| Compound | Space group | experiment | Functional | Remark | Magnetic moment per atom [Bohr magnetons per atom] |
|---|---|---|---|---|---|
| LuPa<sub>2</sub>Sc<sub>2</sub>Pt<sub>5</sub> | P2<sub>1</sub>/m | - | DFT-r2SCAN | - | 0.00 |
| Cs<sub>4</sub>CuCl<sub>5</sub> | Amm2 | - | r²SCAN+rVV10 | - | 0.00 |
| CsMnBr3 | Pm-3m | - | r²SCAN+U | - | 0.00 |
| NaSrAs | P-62m | - | r²SCAN+rVV10 | - | 0.00 |
| GdIr<sub>2</sub>B<sub>2</sub> | Fddd | - | DFT-PBE | - | 0.00 |
| RbSrBi | P4/nmm | - | DFT-r2SCAN | - | 0.00 |
| Fe<sub>4</sub>Co<sub>5</sub>Ge<sub>3</sub> | Imm2 | - | DFT-r2SCAN | - | 1.42 |
| triclinic LiCuFe2S4 | P-1 | - | DFT-r2SCAN | - | 0.00 |
| BaCoS<sub>2</sub> | Cmcm | - | r²SCAN+rVV10 | - | 0.00 |
| CNCl3 | Pnma | - | r²SCAN+D4 | - | 0.00 |
| BaPbTeO<sub>6</sub> | P6<sub>3</sub>22 | - | DFT-r2SCAN | - | 0.00 |
| Os<sub>2</sub>WGe | Fm-3m | - | DFT-r2SCAN | - | 0.00 |
| Ba<sub>2</sub>SrInO | P4/mmm | - | DFT-PBEsol | - | 0.00 |
| Ac<sub>2</sub>MnTcO<sub>6</sub> | Pmma | - | DFT-r2SCAN | - | 0.00 |
| PbMgBr<sub>4</sub> | C2/m | - | r²SCAN+rVV10 | - | 0.00 |
| RbMn2ScS4 | Cmme | - | r²SCAN+rVV10 | - | 0.00 |
| Na<sub>3</sub>BS<sub>3</sub> | P-1 | - | DFT-PBE | - | 0.00 |
| AgMn<sub>4</sub>F<sub>12</sub> | Im-3m | - | DFT-PBE | - | 1.00 |
| Ti2FeIrSb2 | R3m | - | DFT-r2SCAN | the magnetic order is undecided | 0.16 |
| BaGd<sub>2</sub>O<sub>4</sub> | Fd-3m | - | DFT-r2SCAN | - | 0.00 |
| Os<sub>2</sub>NbGa | Fm-3m | - | DFT-r2SCAN | - | 0.00 |
| K<sub>2</sub>Pd<sub>3</sub>O<sub>6</sub> | P-1 | - | DFT-r2SCAN | the magnetic order is undecided | 0.00 |
| YFeCo | P4/nmm | - | DFT-PBE | - | 1.01 |
| Li<sub>2</sub>SrSnSe<sub>4</sub> | I-42m | - | HSEsol | - | 0.00 |
| BaPt<sub>2</sub>As<sub>2</sub> | I4/mmm | - | DFT-r2SCAN | - | 0.00 |
| KLiWO<sub>4</sub> | P6<sub>3</sub> | - | DFT-PBE | - | 0.00 |
| Th<sub>2</sub>CN | I4<sub>1</sub>/amd | - | DFT-r2SCAN | - | 0.00 |
| PrCoGe | P4/nmm | - | DFT-r2SCAN | 4f moments left out | 0.00 |
| Sc<sub>3</sub>MnCo<sub>4</sub> | Im-3m | - | DFT-r2SCAN | - | 0.65 |
| Sr<sub>2</sub>Mn<sub>2</sub>As<sub>2</sub>O | Pccm | - | DFT-r2SCAN | - | 0.00 |
| LaMn<sub>2</sub>Ge<sub>2</sub> | I4/mmm | saturation moment per atom = 0.62 μB (single crystal, 0 K, magnetization) | r²SCAN+rVV10 | - | 0.00 |
| NbTeSeBr<sub>2</sub> | C2/m | - | r²SCAN+rVV10 | - | 0.00 |